Calculated properties

r²SCAN + Landauer transport run on Mn_Ni substitutional defect at the (011) twin boundary of MnP-type NiSi, areal solute density 3.01 atoms/nm² (remark: this method missed its lab check on pure metals' clean boundaries; the functionals differ widely on the added resistance; what a magnetic solute adds depends strongly on the functional; the functionals differ on the solute's moment; may not be converged) finished: specific resistance of one spin channel alone (spin up) = 4.57 fΩ m², specific resistance of one spin channel alone (spin down) = 4.11 fΩ m²